First-principles data

Na15W4O20 (sodium tungsten oxide) (P-1) was studied in r2SCANh, where its calculated band gap equals 2.13 eV. Ba3In3SnB4N4 (P3m1) was studied in r2SCAN, where its calculated band gap equals 0.00 eV. LiBaCuTe2 (lithium barium copper telluride) (Fddd) was studied in HSE06, where its calculated band gap equals 1.33 eV. Within HSE06, LiAl2SbO6 (R3) is found to have a calculated band gap of 5.05 eV. aluminum phosphide (AlP) (P6_3) was studied in DD-RSH-CAM, where its calculated band gap equals 2.98 eV. Measurements on AlP (F-43m) find a band gap of 2.45 eV (300 K, indirect). Ti8IrTaO20 (I-4) was studied in HSE06, where its calculated band gap equals 1.90 eV. Within HSE06, Mg2CoAl3O8 (magnesium cobalt aluminum oxide) (R-3m) is found to have a calculated band gap of 4.70 eV. Sr3Al(BO3)3 (R-3) was studied in DD-r2SCANH with spin-orbit coupling, where its calculated band gap equals 8.80 eV. LiZrTaNbC2S2 (P63mc) was studied in r2SCAN, where its calculated band gap equals 0.00 eV. BaCdOTe (R3m) was studied in HSE06+D3, where its calculated band gap equals 2.59 eV. Within r2SCAN, Rb2HfSi3O9 (P6_3/m) is found to have a calculated band gap of 5.61 eV. Hg4SeS3 (Pmn2_1) was studied in HSE06, where its calculated band gap equals 0.30 eV. Within r2SCAN, Hf3GeSi2O12 (I4_1/a) is found to have a calculated band gap of 5.27 eV. La7YGa8O24 (lanthanum yttrium gallium oxide) (R32) was studied in HSE06, where its calculated band gap equals 5.53 eV. Ti3Te2O12 (P-31c) was studied in HSE06, where its calculated band gap equals 3.70 eV. Within HSE06, La2HgO2Te2 (P4_2/nmc) is found to have a calculated band gap of 1.50 eV.